DFT results

monoclinic ordered GaAs0.4Sb0.6 [Cm, #8], neutral antisite As on the Sb sublattice (As_Sb) (site 1 of 3), supercell size: 30 atoms | r2SCAN | mean outward shift of the defect site's first shell of neighbours: -0.133 Å | largest shift of a host atom: 0.136 Å
trigonal BaMnS2O8 [P321, #150], neutral antisite Mn on the S sublattice (Mn_S), supercell size: 36 atoms | r2SCAN | mean outward shift of the defect site's first shell of neighbours: 0.192 Å | largest shift of a host atom: 0.725 Å
tetragonal strontium platinum aluminum silicide (Sr2Pt4AlSi3) [P-4m2, #115], neutral vacant Pt site (Va_Pt) (site 1 of 3), supercell size: 30 atoms | r2SCAN | mean outward shift of the defect site's first shell of neighbours: 0.044 Å | largest shift of a host atom: 0.131 Å
tetragonal lanthanum scandium rhodium silicide (LaScRhSi2) [I-4m2, #119], neutral antisite Rh on the Sc sublattice (Rh_Sc), supercell size: 25 atoms | r2SCAN | mean outward shift of the defect site's first shell of neighbours: -0.247 Å | largest shift of a host atom: 0.310 Å
La6Bi2AsTe3 [P-1], neutral Te vacancy (site 1 of 2), 36-atom cell | r2SCAN | mean outward shift of the defect site's first shell of neighbours: 0.020 Å | largest shift of a host atom: 0.053 Å
rhombohedral barium molybdenum oxide (BaMoO3) [R-3m, #166], neutral vacant O site (Va_O) (site 2 of 2), supercell size: 30 atoms | r2SCAN (remark: doubtful) | mean outward shift of the defect site's first shell of neighbours: -0.119 Å | largest shift of a host atom: 0.248 Å
tetragonal ordered InP0.75As0.25 [P-4m2, #115], neutral vacant P site (Va_P) (site 1 of 2), supercell size: 32 atoms | r2SCAN | mean outward shift of the defect site's first shell of neighbours: -0.205 Å | largest shift of a host atom: 0.261 Å
MgSc4In3 [Pmma], neutral In-on-Sc antisite (site 2 of 2), 32-atom cell | r2SCAN | mean outward shift of the defect site's first shell of neighbours: -0.012 Å | largest shift of a host atom: 0.246 Å